DFT-PBEsol predicts that Li₂PbGeS₄ (#121) has a volume of 20.2 Å³ per atom.